MACE-MPA-0 (machine-learned potential) run on orthorhombic NiPtSi2 (#31), +3% biaxial strain in the (010) plane finished: average volume per atom = 14.2 A^3/atom